DFT results

Calculations on a silicon-on-carbon antisite defect in 4H-silicon carbide (polytype 4H, quasicubic (k) site of the C sublattice, defect charge +1, total spin 1/2, local symmetry ≈ C1) with r2SCAN on HSE06 geometries yield a combined contribution of all carbon atoms to the net spin magnetisation of 0.56 electrons and a combined contribution of all silicon atoms to the net spin magnetisation of 0.43 electrons.